Relaxed structures from a DFT study of interstitial N at the Si core of the 90° Shockley partial in SiC (F-43m)

They can include metastable forms and reference structures, such as a clean host or a free molecule. Learned potentials proposed many of the starting structures, and made any amorphous part.

The defect in the dipole's cell (C288NSi288, charge +3), relaxed in r2SCAN:
577
Lattice="15.0888 -15.1411 0.0158 16.9147 15.1411 -0.0209 0 0 12.3218" pbc="T T T"
C 15.712 -12.927 0.015
Si 17.449 -12.276 0.022
C 12.055 -10.42 0.013
C 17.393 -10.393 0.014
Si 13.834 -9.782 0.012
Si 19.136 -9.725 0.012
C 8.444 -7.89 0.018
C 19.134 -7.859 0.006
Si 10.242 -7.258 0.007
Si 20.901 -7.237 0.005
C 20.927 -5.371 0.004
Si 22.702 -4.779 0.019
Si 6.601 -4.72 0.015
C 22.756 -2.898 0.019
C 27.852 -2.919 0.006
C 6.536 -2.818 0.01
Si 2.887 -2.199 0.017
C 2.648 -0.306 0.039
Si 0.819 0.325 0.007
C 27.271 2.153 0.006
C 5.857 2.294 0.006
Si 29.044 2.824 -0.004
C 18.15 4.734 -0.005
C 23.548 4.678 0.027
C 12.854 4.754 -0.003
Si 25.351 5.32 0.005
Si 14.627 5.377 -0.005
Si 19.95 5.352 0.001
C 9.34 7.243 -0.004
C 14.634 7.251 0.001
C 19.966 7.252 0.001
Si 11.105 7.856 0.015
Si 16.402 7.888 -0.003
Si 21.756 7.877 0.007
C 11.085 9.714 0.044
C 16.369 9.774 -0.006
C 21.735 9.784 -0.002
Si 12.832 10.356 0.003
Si 18.133 10.408 -0.007
C 18.046 12.3 -0.012
Si 14.477 12.906 -0.017
Si 6.063 0.443 0.059
Si 23.545 2.752 0.063
Si 24.528 -2.323 0.167
N 9.345 0.07 0.196
C 25.062 -0.501 0.604
C 26.596 -0.496 1.315
C 13.056 -12.939 1.549
C 20.025 -10.351 1.544
C 11.132 -7.895 1.549
C 16.49 -7.882 1.545
C 21.773 -7.868 1.541
Si 12.93 -7.263 1.545
Si 23.546 -7.283 1.548
Si 18.257 -7.24 1.545
C 12.968 -5.358 1.539
C 18.291 -5.362 1.539
Si 9.366 -4.69 1.521
Si 14.775 -4.735 1.537
Si 20.067 -4.744 1.542
C 20.149 -2.863 1.533
C 9.401 -2.75 1.471
C 14.88 -2.84 1.531
Si 21.927 -2.269 1.548
Si 11.317 -2.161 1.497
Si 16.701 -2.205 1.527
C 22.172 -0.38 1.483
C 11.694 -0.277 1.511
C 16.937 -0.318 1.509
Si 13.486 0.337 1.522
Si 18.766 0.314 1.488
Si 30.181 0.31 1.513
C 3.258 2.236 1.546
C 13.635 2.221 1.527
C 18.956 2.2 1.52
C 8.384 2.368 1.539
Si 20.796 2.804 1.528
Si 4.96 2.934 1.543
Si 10.198 2.931 1.522
Si 15.425 2.854 1.527
C 15.489 4.736 1.535
C 20.844 4.708 1.539
C 26.244 4.66 1.54
C 10.204 4.775 1.533
Si 6.684 5.428 1.52
Si 11.984 5.379 1.537
Si 17.275 5.37 1.535
C 22.667 7.246 1.55
C 17.291 7.26 1.538
Si 13.749 7.873 1.542
Si 19.073 7.889 1.539
C 13.717 9.747 1.546
C 19.048 9.789 1.536
Si 15.468 10.394 1.535
Si 20.827 10.424 1.538
C 15.381 12.279 1.524
Si 17.119 12.928 1.526
C 16.908 14.82 1.523
Si 14.811 -12.296 1.555
C 14.738 -10.407 1.552
Si 11.131 -9.814 1.554
Si 16.499 -9.767 1.552
Si 7.544 -7.249 1.561
C 23.545 -5.442 1.555
C 7.551 -5.311 1.551
Si 25.296 -4.835 1.622
C 3.844 -2.808 1.561
Si 26.971 -2.33 1.553
Si 5.627 -2.158 1.573
C 5.379 -0.251 1.624
Si 3.482 0.357 1.574
Si 8.513 0.576 1.56
Si 26.27 2.72 1.552
Si 22.653 5.32 1.566
C 11.984 7.237 1.552
C 25.268 -2.995 1.712
C 24.384 2.105 1.654
Si 23.923 0.231 1.865
C 9.092 -0.293 3.047
C 19.545 -0.332 3.047
C 29.288 -0.339 3.012
Si 21.343 0.27 3.013
Si 27.406 0.261 2.962
Si 10.886 0.361 3.039
C 15.717 -12.927 3.095
Si 17.454 -12.278 3.103
C 12.051 -10.428 3.09
C 17.393 -10.398 3.094
Si 13.831 -9.786 3.089
Si 19.137 -9.742 3.091
C 8.443 -7.892 3.098
C 13.824 -7.89 3.084
C 19.129 -7.877 3.086
Si 15.606 -7.256 3.083
Si 20.891 -7.258 3.083
Si 10.238 -7.25 3.086
C 15.646 -5.366 3.077
C 20.903 -5.408 3.082
C 10.26 -5.316 3.076
Si 22.672 -4.839 3.088
Si 6.654 -4.662 3.097
Si 12.083 -4.72 3.073
Si 17.432 -4.732 3.077
C 22.679 -3.017 3.084
C 27.855 -2.905 3.1
C 12.161 -2.81 3.065
C 17.535 -2.845 3.07
C 6.656 -2.676 3.102
Si 2.88 -2.201 3.095
Si 8.585 -2.15 3.051
Si 14.027 -2.205 3.067
Si 19.329 -2.219 3.07
C 2.655 -0.305 3.101
C 14.288 -0.316 3.066
Si 0.83 0.325 3.078
Si 16.113 0.326 3.059
C 11.003 2.237 3.059
C 16.276 2.211 3.065
C 21.656 2.156 3.091
C 27.246 2.159 3.064
C 5.806 2.367 3.095
Si 18.088 2.843 3.064
Si 29.032 2.813 3.062
Si 12.79 2.865 3.06
Si 7.532 3.018 3.077
C 12.839 4.734 3.076
C 18.154 4.735 3.073
C 23.545 4.677 3.128
C 7.564 4.841 3.067
Si 25.352 5.316 3.087
Si 9.336 5.413 3.072
Si 14.619 5.368 3.073
Si 19.956 5.356 3.079
C 14.628 7.244 3.081
C 9.339 7.256 3.079
C 19.977 7.263 3.079
Si 11.109 7.853 3.097
Si 16.399 7.884 3.077
Si 21.772 7.895 3.085
C 11.094 9.699 3.126
C 16.366 9.77 3.075
C 21.767 9.826 3.078
Si 12.831 10.359 3.091
Si 18.13 10.405 3.074
C 18.04 12.298 3.068
Si 14.472 12.915 3.056
Si 6.02 0.528 3.237
Si 23.534 2.752 3.184
Si 24.361 -2.346 3.264
C 23.847 -0.514 3.728
C 22.307 -0.5 4.399
Si 8.121 0.551 4.363
C 26.74 -0.383 4.547
C 13.04 -12.942 4.624
Si 14.803 -12.301 4.632
C 14.733 -10.411 4.631
C 20.022 -10.347 4.643
Si 11.15 -9.792 4.631
Si 16.496 -9.769 4.631
C 11.142 -7.882 4.625
C 16.487 -7.885 4.625
C 21.773 -7.861 4.63
Si 12.935 -7.258 4.622
Si 23.546 -7.273 4.637
Si 7.545 -7.248 4.639
Si 18.254 -7.245 4.624
C 12.972 -5.356 4.612
C 18.287 -5.37 4.619
C 23.547 -5.425 4.642
C 7.555 -5.308 4.637
Si 20.061 -4.758 4.62
Si 9.37 -4.694 4.629
Si 14.777 -4.736 4.615
C 20.137 -2.888 4.614
C 3.826 -2.827 4.631
C 9.415 -2.752 4.633
C 14.881 -2.842 4.607
Si 21.911 -2.325 4.606
Si 26.965 -2.273 4.63
Si 5.594 -2.162 4.638
Si 11.308 -2.199 4.623
Si 16.701 -2.205 4.608
C 11.609 -0.3 4.611
C 16.928 -0.318 4.603
Si 13.496 0.345 4.601
Si 18.744 0.318 4.592
Si 30.156 0.306 4.572
C 3.251 2.233 4.636
C 13.624 2.22 4.607
C 18.943 2.206 4.609
C 8.417 2.354 4.585
Si 20.776 2.819 4.616
Si 26.341 2.8 4.637
Si 4.953 2.936 4.636
Si 10.173 2.924 4.579
Si 15.429 2.855 4.605
C 15.486 4.735 4.614
C 20.837 4.719 4.624
C 26.28 4.705 4.622
C 10.209 4.771 4.607
Si 22.647 5.334 4.648
Si 6.682 5.434 4.614
Si 11.98 5.379 4.615
Si 17.276 5.367 4.614
C 11.986 7.235 4.634
C 17.289 7.256 4.617
C 22.665 7.255 4.631
Si 13.749 7.87 4.622
Si 19.072 7.885 4.619
C 13.72 9.74 4.625
C 19.044 9.781 4.614
Si 15.467 10.395 4.614
Si 20.821 10.417 4.617
C 15.378 12.284 4.602
Si 17.117 12.929 4.604
C 16.9 14.822 4.587
Si 25.305 -4.823 4.68
C 25.283 -2.974 4.737
C 5.217 -0.283 4.706
Si 3.428 0.346 4.662
C 24.558 2.138 4.739
Si 24.992 0.256 4.952
Si 21.518 0.261 6.041
C 12.193 -2.832 6.144
C 17.538 -2.842 6.149
Si 8.369 -2.176 6.132
Si 14.038 -2.213 6.147
Si 19.341 -2.217 6.145
C 8.012 -0.264 6.088
C 14.281 -0.318 6.141
C 19.633 -0.336 6.092
C 29.371 -0.342 6.129
Si 16.104 0.325 6.139
Si 27.572 0.26 6.082
Si 11.108 0.504 6.136
C 16.268 2.211 6.148
C 21.689 2.157 6.133
C 11.009 2.301 6.143
Si 18.082 2.846 6.147
Si 12.822 2.899 6.147
Si 7.565 2.973 6.128
C 7.57 4.808 6.147
Si 9.338 5.399 6.149
C 18.041 12.297 6.149
Si 14.477 12.905 6.144
C 15.707 -12.927 6.175
Si 17.443 -12.275 6.181
C 12.055 -10.421 6.173
C 17.39 -10.392 6.174
Si 13.834 -9.783 6.172
Si 19.133 -9.724 6.171
C 8.444 -7.89 6.179
C 13.824 -7.887 6.165
C 19.133 -7.858 6.166
Si 10.243 -7.261 6.167
Si 15.606 -7.256 6.165
Si 20.9 -7.235 6.167
C 15.645 -5.364 6.158
C 20.927 -5.37 6.166
C 10.276 -5.342 6.155
Si 22.702 -4.779 6.18
Si 6.611 -4.703 6.175
Si 12.095 -4.737 6.154
Si 17.433 -4.731 6.158
C 22.756 -2.898 6.18
C 27.852 -2.919 6.167
C 6.557 -2.786 6.173
Si 2.88 -2.2 6.177
C 2.626 -0.309 6.196
Si 0.809 0.323 6.167
Si 6.02 0.412 6.206
C 27.27 2.153 6.166
C 5.863 2.279 6.166
Si 23.545 2.752 6.224
Si 29.044 2.823 6.157
C 18.149 4.734 6.156
C 23.548 4.678 6.188
C 12.845 4.751 6.157
Si 25.352 5.319 6.166
Si 14.626 5.376 6.156
Si 19.951 5.354 6.162
C 9.339 7.243 6.158
C 14.63 7.249 6.162
C 19.969 7.255 6.162
Si 11.105 7.857 6.177
Si 16.401 7.886 6.158
Si 21.759 7.883 6.168
C 11.084 9.714 6.205
C 16.367 9.772 6.155
C 21.742 9.794 6.16
Si 12.832 10.355 6.164
Si 18.131 10.406 6.154
Si 24.528 -2.323 6.328
C 25.062 -0.501 6.765
C 26.596 -0.496 7.477
C 9.417 -2.763 7.633
C 22.173 -0.381 7.644
Si 18.769 0.313 7.647
Si 8.464 0.537 7.645
C 13.055 -12.939 7.711
Si 14.81 -12.296 7.716
C 14.737 -10.408 7.713
C 20.022 -10.349 7.701
Si 11.131 -9.816 7.714
Si 16.498 -9.767 7.713
C 11.133 -7.898 7.709
C 16.49 -7.882 7.707
C 21.772 -7.868 7.703
Si 12.931 -7.266 7.706
Si 23.545 -7.283 7.71
Si 7.545 -7.249 7.721
Si 18.256 -7.24 7.706
C 12.97 -5.362 7.699
C 18.291 -5.362 7.7
C 23.544 -5.442 7.717
C 7.554 -5.307 7.711
Si 9.371 -4.7 7.679
Si 14.776 -4.739 7.697
Si 20.067 -4.744 7.704
C 20.15 -2.863 7.694
C 3.84 -2.812 7.721
C 14.882 -2.842 7.69
Si 21.928 -2.269 7.709
Si 26.971 -2.331 7.714
Si 5.618 -2.157 7.732
Si 11.311 -2.2 7.662
Si 16.703 -2.207 7.687
C 11.622 -0.297 7.666
C 16.938 -0.319 7.668
Si 13.497 0.348 7.678
Si 30.179 0.309 7.676
Si 3.457 0.354 7.726
C 3.253 2.235 7.702
C 13.624 2.222 7.686
C 18.956 2.2 7.681
C 8.408 2.338 7.681
Si 26.27 2.72 7.713
Si 20.796 2.804 7.689
Si 4.955 2.936 7.695
Si 10.189 2.933 7.709
Si 15.427 2.856 7.689
C 15.486 4.736 7.695
C 20.844 4.708 7.7
C 26.244 4.659 7.7
C 10.205 4.773 7.695
Si 22.654 5.321 7.727
Si 6.682 5.429 7.682
Si 11.981 5.379 7.704
Si 17.275 5.37 7.696
C 11.984 7.235 7.713
C 22.668 7.248 7.71
C 17.29 7.259 7.698
Si 13.747 7.872 7.705
Si 19.073 7.889 7.7
C 13.716 9.746 7.707
C 19.047 9.788 7.697
Si 15.467 10.393 7.696
Si 20.826 10.424 7.699
C 15.38 12.279 7.685
Si 17.117 12.928 7.688
C 16.905 14.82 7.687
Si 25.295 -4.835 7.783
C 5.327 -0.258 7.767
C 24.385 2.104 7.815
C 25.268 -2.995 7.873
Si 23.923 0.231 8.027
C 9.13 -0.305 9.133
Si 27.406 0.261 9.124
C 13.823 -7.89 9.246
C 19.128 -7.877 9.246
Si 10.24 -7.255 9.246
Si 15.606 -7.257 9.245
Si 20.89 -7.258 9.245
C 15.646 -5.366 9.239
C 20.903 -5.408 9.244
C 10.264 -5.325 9.233
Si 22.671 -4.839 9.25
Si 12.086 -4.724 9.235
Si 17.432 -4.732 9.239
C 22.679 -3.017 9.246
C 12.165 -2.814 9.223
C 17.534 -2.845 9.231
Si 8.601 -2.159 9.211
Si 14.028 -2.207 9.226
Si 19.329 -2.219 9.231
C 14.278 -0.317 9.218
C 19.544 -0.333 9.208
C 29.288 -0.339 9.175
Si 0.83 0.325 9.243
Si 16.11 0.326 9.214
Si 21.343 0.27 9.174
Si 10.883 0.362 9.237
C 11.006 2.234 9.224
C 16.274 2.211 9.224
C 27.246 2.159 9.226
C 5.8 2.377 9.244
Si 18.087 2.843 9.225
Si 29.032 2.813 9.224
Si 12.79 2.864 9.236
Si 7.537 3.006 9.229
C 12.839 4.733 9.238
C 18.154 4.735 9.233
C 7.568 4.83 9.222
Si 25.352 5.316 9.248
Si 9.338 5.409 9.237
Si 14.619 5.367 9.238
Si 19.956 5.356 9.24
C 14.628 7.243 9.242
C 9.338 7.253 9.24
C 19.977 7.263 9.239
Si 16.399 7.884 9.239
Si 21.772 7.896 9.247
C 16.366 9.77 9.236
C 21.768 9.827 9.239
Si 18.13 10.405 9.235
C 18.04 12.298 9.228
Si 14.472 12.914 9.217
C 15.716 -12.927 9.257
Si 17.453 -12.278 9.263
C 12.051 -10.428 9.252
C 17.392 -10.398 9.255
Si 13.831 -9.787 9.251
Si 19.137 -9.741 9.251
C 8.443 -7.893 9.258
Si 6.656 -4.662 9.257
C 27.855 -2.905 9.262
C 6.661 -2.671 9.258
Si 2.879 -2.201 9.256
C 2.657 -0.304 9.267
Si 5.98 0.536 9.332
C 21.656 2.156 9.252
Si 23.534 2.752 9.345
C 23.545 4.677 9.288
Si 11.108 7.851 9.26
C 11.094 9.698 9.287
Si 12.831 10.358 9.253
Si 24.361 -2.346 9.425
C 23.847 -0.514 9.889
Si 8.068 0.537 10.362
C 22.306 -0.5 10.56
C 26.74 -0.383 10.708
Si 30.158 0.307 10.734
C 8.409 2.32 10.736
C 13.041 -12.942 10.786
Si 14.805 -12.301 10.794
C 14.734 -10.411 10.793
C 20.023 -10.345 10.802
Si 11.149 -9.792 10.793
Si 16.497 -9.77 10.793
C 11.142 -7.882 10.787
C 16.487 -7.885 10.787
C 21.775 -7.865 10.788
Si 7.545 -7.25 10.799
Si 12.935 -7.257 10.784
Si 23.547 -7.274 10.798
Si 18.254 -7.245 10.786
C 12.971 -5.354 10.775
C 18.286 -5.37 10.781
C 23.547 -5.426 10.802
C 7.555 -5.311 10.796
Si 20.061 -4.758 10.781
Si 25.305 -4.823 10.841
Si 9.377 -4.702 10.785
Si 14.776 -4.734 10.776
C 20.136 -2.887 10.775
C 3.829 -2.823 10.789
C 9.428 -2.769 10.783
C 14.88 -2.839 10.767
Si 21.91 -2.325 10.767
Si 26.965 -2.273 10.791
Si 5.6 -2.163 10.798
Si 11.322 -2.179 10.786
Si 16.699 -2.204 10.768
C 11.663 -0.292 10.766
C 16.923 -0.317 10.761
Si 3.448 0.348 10.824
Si 13.479 0.335 10.767
Si 18.74 0.318 10.751
C 3.254 2.234 10.795
C 13.632 2.217 10.768
C 18.942 2.206 10.769
Si 20.775 2.818 10.776
Si 26.341 2.8 10.798
Si 4.952 2.941 10.794
Si 10.18 2.906 10.762
Si 15.425 2.852 10.768
C 15.488 4.734 10.775
C 20.837 4.718 10.785
C 26.28 4.705 10.783
C 10.206 4.762 10.768
Si 22.647 5.333 10.809
Si 6.684 5.43 10.772
Si 11.98 5.374 10.782
Si 17.275 5.367 10.775
C 11.985 7.233 10.795
C 17.29 7.256 10.778
C 22.665 7.253 10.791
Si 13.749 7.869 10.784
Si 19.072 7.885 10.78
C 13.72 9.74 10.786
C 19.045 9.783 10.775
Si 15.467 10.396 10.775
Si 20.822 10.417 10.777
C 15.379 12.285 10.764
Si 17.118 12.93 10.766
C 16.904 14.822 10.752
C 25.283 -2.975 10.898
C 5.259 -0.269 10.868
C 24.558 2.138 10.901
Si 24.992 0.256 11.113
C 8.012 -0.363 12.04
Si 21.515 0.261 12.202
Si 27.572 0.26 12.243
C 13.823 -7.886 12.327
Si 15.606 -7.254 12.326
C 15.644 -5.362 12.319
C 10.274 -5.339 12.319
Si 12.092 -4.728 12.317
Si 17.432 -4.73 12.319
C 12.194 -2.827 12.307
C 17.536 -2.841 12.31
Si 8.344 -2.235 12.26
Si 14.038 -2.203 12.309
Si 19.339 -2.217 12.306
C 14.292 -0.315 12.303
C 19.629 -0.335 12.252
C 29.37 -0.342 12.29
Si 16.097 0.325 12.3
Si 10.976 0.458 12.29
C 16.272 2.211 12.309
C 21.688 2.157 12.293
C 11.046 2.304 12.302
Si 18.08 2.845 12.308
Si 12.814 2.895 12.31
Si 7.563 2.965 12.285
C 7.573 4.803 12.303
Si 9.339 5.397 12.308
